1. strontium fluoride (110) (Fm-3m) on top of silica(100) (I-42d), lattice match 3: r²SCAN+rVV10 with HSE06 band edges barrier height for holes going from SrF2 to SiO2 -0.691 eV, barrier height for electrons going from SiO2 to SrF2 0.553 eV
2. KNdS2(0001) (R-3m) on top of magnesium iodide (0001) (P-3m1): r²SCAN+rVV10 with HSE06 band edges (remark: 4f levels left out) barrier height for holes going from KNdS2 to MgI2 3.56 eV, barrier height for electrons going from MgI2 to KNdS2 2.49 eV
3. Ag2BaS2(0001) (P-3m1) on top of indium phosphide (111)B (F-43m): r²SCAN+rVV10 with HSE06 band edges barrier height for holes going from Ag2BaS2 to InP -1.09 eV, barrier height for electrons going from InP to Ag2BaS2 -0.485 eV
4. potassium manganese fluoride (100) (Pm-3m) on top of sodium bromide (100) (Fm-3m): r²SCAN+rVV10 with HSE06 band edges barrier height for holes going from KMnF3 to NaBr -0.125 eV, barrier height for electrons going from NaBr to KMnF3 -0.386 eV
5. copper zinc germanium sulfide (001) (I-42m) on top of tin monoxide (001) (P4/nmm): r²SCAN+rVV10 with HSE06 band edges barrier height for holes going from Cu2ZnGeS4 to SnO -0.368 eV, barrier height for electrons going from SnO to Cu2ZnGeS4 1.05 eV
6. P42/mnm MgF2(100) on Immm RbO(011): r²SCAN+rVV10 with HSE06 band edges barrier height for holes going from MgF2 to RbO -7.88 eV, barrier height for electrons going from RbO to MgF2 -1.75 eV
7. Fm-3m SrO(100) on P21/c La2SiO5(100): r²SCAN+rVV10 with HSE06 band edges barrier height for holes going from SrO to La2SiO5 1.20 eV, barrier height for electrons going from La2SiO5 to SrO -0.266 eV
8. MgPSe3(0001) (R-3) on top of manganese dioxide (110) (P42/mnm): r²SCAN+rVV10 with HSE06 band edges barrier height for holes going from MgPSe3 to MnO2 0.900 eV, barrier height for electrons going from MnO2 to MgPSe3 2.13 eV
9. ferric oxide (0001) (R-3c) on top of barium aluminate (10-10) (P6322), lattice match 2: r²SCAN+rVV10 with HSE06 band edges barrier height for holes going from Fe2O3 to BaAl2O4 0.467 eV, barrier height for electrons going from BaAl2O4 to Fe2O3 -1.72 eV
10. potassium nitrate (11-20) (R3m) on top of molybdenum disulfide (0001) (P63/mmc): r²SCAN+rVV10 with HSE06 band edges barrier height for holes going from KNO3 to MoS2 -1.96 eV, barrier height for electrons going from MoS2 to KNO3 1.65 eV
11. lanthanum tantalate (100) (P21/c) on top of yttrium scandate (001) (Pnma), lattice match 2: r²SCAN+rVV10 with HSE06 band edges barrier height for holes going from LaTaO4 to YScO3 -1.53 eV, barrier height for electrons going from YScO3 to LaTaO4 -2.83 eV
12. potassium azide (001) (I4/mcm) on top of lead sulfide (100) (Fm-3m): r²SCAN+rVV10 with HSE06 band edges barrier height for holes going from KN3 to PbS -2.94 eV, barrier height for electrons going from PbS to KN3 2.14 eV
13. YCuS2(100) (Pnma) on top of BST50(110) (I4mm) [perovskite (100)]: r²SCAN+rVV10 with HSE06 band edges barrier height for holes going from YCuS2 to BaSrTi2O6 2.58 eV, barrier height for electrons going from BaSrTi2O6 to YCuS2 1.93 eV
14. Pm-3m ScF3(110) on Pm-3m SrTiO3(110), fit 2: r²SCAN+rVV10 with HSE06 band edges barrier height for holes going from ScF3 to SrTiO3 -3.62 eV, barrier height for electrons going from SrTiO3 to ScF3 1.84 eV
15. F-43m ZnS(111)B on P63/m Sr3GaN3(0001), fit 2: r²SCAN+rVV10 with HSE06 band edges barrier height for holes going from ZnS to Sr3GaN3 -0.805 eV, barrier height for electrons going from Sr3GaN3 to ZnS 1.18 eV
16. Ba2Bi2O5(100) (P21/c) on top of copper zinc silicon sulfide (010) (Pmn21): r²SCAN+rVV10 with HSE06 band edges barrier height for holes going from Ba2Bi2O5 to Cu2ZnSiS4 -0.776 eV, barrier height for electrons going from Cu2ZnSiS4 to Ba2Bi2O5 -0.747 eV
17. gallium antimonide (110) (F-43m) on top of lanthanum aluminate (110) (Pm-3m): r²SCAN+rVV10 with HSE06 band edges barrier height for holes going from GaSb to LaAlO3 3.73 eV, barrier height for electrons going from LaAlO3 to GaSb -0.528 eV
18. P-3m1 SrMg2Bi2(0001) on P41212 SiO2(101): r²SCAN+rVV10 with HSE06 band edges barrier height for holes going from SrMg2Bi2 to SiO2 5.10 eV, barrier height for electrons going from SiO2 to SrMg2Bi2 -1.89 eV
19. molybdenum ditelluride (0001) (P63/mmc) on top of calcium cyanamide (11-20) (R-3m): r²SCAN+rVV10 with HSE06 band edges barrier height for holes going from MoTe2 to CaCN2 0.208 eV, barrier height for electrons going from CaCN2 to MoTe2 -3.44 eV
20. Pm-3m CsBr(110) on Pm-3m BaSnO3(110), fit 4: r²SCAN+rVV10 with HSE06 band edges barrier height for holes going from CsBr to BaSnO3 0.355 eV, barrier height for electrons going from BaSnO3 to CsBr 3.34 eV
21. cesium bromide (110) (Pm-3m) on top of silicon(110) (Fd-3m), lattice match 2: r²SCAN+rVV10 with HSE06 band edges barrier height for holes going from CsBr to Si -2.54 eV, barrier height for electrons going from Si to CsBr 1.91 eV
22. HgCdO2(100) (C2/m) on top of yttrium orthosilicate (10-1) (C2/c): r²SCAN+rVV10 with HSE06 band edges barrier height for holes going from HgCdO2 to Y2SiO5 0.705 eV, barrier height for electrons going from Y2SiO5 to HgCdO2 -4.00 eV
23. RbLaO2(10-14) (R-3m) on top of silver chloride (100) (Fm-3m): r²SCAN+rVV10 with HSE06 band edges barrier height for holes going from RbLaO2 to AgCl -0.518 eV, barrier height for electrons going from AgCl to RbLaO2 1.87 eV
24. Cmcm KCuO2(110) on P4mm BaTiO3(110): r²SCAN+rVV10 with HSE06 band edges barrier height for holes going from KCuO2 to BaTiO3 0.0353 eV, barrier height for electrons going from BaTiO3 to KCuO2 -0.306 eV
25. I41/a CaWO4(001) on R-3m GeSb2Te4(0001): r²SCAN+rVV10 with HSE06 band edges barrier height for holes going from CaWO4 to GeSb2Te4 -3.77 eV, barrier height for electrons going from GeSb2Te4 to CaWO4 1.59 eV
26. germanium dioxide (110) (P42/mnm) on top of bismuth indate (010) (Pna21): r²SCAN+rVV10 with HSE06 band edges barrier height for holes going from GeO2 to BiInO3 -1.23 eV, barrier height for electrons going from BiInO3 to GeO2 -1.32 eV
27. gadolinium tantalate (001) (P2/c) on top of AlGaN2(100) (Pmc21) [wurtzite (11-20)]: r²SCAN+rVV10 with HSE06 band edges (remark: 4f levels left out) barrier height for holes going from GdTaO4 to AlGaN2 -1.15 eV, barrier height for electrons going from AlGaN2 to GdTaO4 0.0667 eV
28. F-43m GaSb(110) on P213 FeSi(110), fit 3: r²SCAN+rVV10 with HSE06 band edges barrier height for holes going from GaSb to FeSi 0.321 eV, barrier height for electrons going from FeSi to GaSb -0.521 eV
29. magnesium cyanamide (01-12) (R-3m) on top of bismuth vanadate (110) (C2/c): r²SCAN+rVV10 with HSE06 band edges barrier height for holes going from MgCN2 to BiVO4 0.857 eV, barrier height for electrons going from BiVO4 to MgCN2 2.74 eV
30. gallium arsenide (110) (F-43m) on top of barium stannate (110) (Pm-3m): r²SCAN+rVV10 with HSE06 band edges barrier height for holes going from GaAs to BaSnO3 3.19 eV, barrier height for electrons going from BaSnO3 to GaAs 1.91 eV
31. rubidium tetrafluoroaluminate (100) (P4/mbm) on top of lutetium orthovanadate (110) (I41/amd): r²SCAN+rVV10 with HSE06 band edges barrier height for holes going from RbAlF4 to LuVO4 -2.06 eV, barrier height for electrons going from LuVO4 to RbAlF4 3.18 eV
32. neodymium oxysulfide (0001) (P-3m1) on top of rubidium hexachlorostannate (111) (Fm-3m): r²SCAN+rVV10 with HSE06 band edges (remark: 4f levels left out) barrier height for holes going from Nd2O2S to Rb2SnCl6 2.72 eV, barrier height for electrons going from Rb2SnCl6 to Nd2O2S 2.84 eV